First-principles data

Ag5SbSe4 (C2/m)
functional: PET-MAD-S 1.6 (machine-learned potential)
remark: without LO-TO splitting
ω_max(Γ): 192 1/cm

Ag6RbCsTe4 (C2/m), -1.6% uniaxial strain along [001]
functional: r2SCAN
remark: doubtful: the result may have an error that comes from the set-up or the analysis
harmonic mean of the directional hole effective masses: 0.536 m₀

PbAu2 (Fd-3m), -0.5% biaxial strain in the (001) plane
functional: LDA
lowest q = 0 optical phonon frequency ν_opt (minus sign if imaginary): -34.41 1/cm

Sn4Ag2Au (C2/m), -3% biaxial strain in the (001) plane
functional: GAM
calculated E_gap: 0.00 eV

C6H4Br2O2Se (Pc), at 2 GPa
functional: rVV10
lowest q = 0 optical phonon frequency ν_opt (minus sign if imaginary): 32.07 1/cm

NbTa3O5 (Cm)
functional: PBEsol
DOS within ~0.2 eV of EF: 0.284 states/eV per atom

NbTiVS6 (R3), on the lattice of VHfNbS6
functional: rev-vdW-DF2
calculated E_gap: 0.00 eV

BaSnO2Br2 (P4mm)
functional: HSE06
calculated E_gap: 0.63 eV

PdBaPO6 (P312)
functional: r2SCAN
K0: 117 GPa

Ag2Te3 (Fdd2)
functional: MACE-MPA-0 (machine-learned potential)
formation energy per atom: -0.02 eV/atom

RuCrTa2 (P4/mmm)
functional: HSE06
formation energy per atom: -0.25 eV/atom

PbN3Br (P21/m)
functional: PBEsol
static dielectric constant ε0: 38.6